α-Al2O3 (R-3c), interstitial As, with the pure elements as reservoirs; HSE06 (remark: a lower state may be missing; the guest may have taken a host atom's site; an unsure finite-size correction; not checked against measurements); energy of formation for net charge +5 with the electron chemical potential at the VBM -6.08 eV
Zn substituting for one Si atom at a depth of 4.4 Å in Si-terminated tetragonal MoSi2(112); rev-vdW-DF2; height of the zinc atom over the uppermost atoms of the pristine surface -4.33 Å; Zn offset from the lattice site 0.04 Å; distance from the zinc atom to its nearest silicon neighbor 2.59 Å; distance from the zinc atom to its nearest molybdenum neighbor 2.67 Å; Bader charge of the zinc atom 0.07 e; maximum host-atom displacement 0.12 Å